DFT results

[r2SCAN shifted to the HSE06 gap] Ba1 Ir1 O5 Rb2 (Immm): calculated onset–gap separation (E_onset − E_gap) = 0.20 eV, direct absorption onset at α = 10 μm⁻¹ = 2.39 eV, direct absorption coefficient at 589 nm = 1.1 per μm, ideal solar cell efficiency η (thickness L = 0.5 μm, direct absorption) = 15.1 %
[r2SCAN+U+rVV10 shifted to the HSE06 gap] TlVAsI6 (P312): calculated onset–gap separation (E_onset − E_gap) = 0.13 eV, direct absorption onset at α = 10 μm⁻¹ = 3.00 eV, direct absorption coefficient at 589 nm = 0.00 per μm, ideal solar cell efficiency η (thickness L = 0.5 μm, direct absorption) = 13.9 %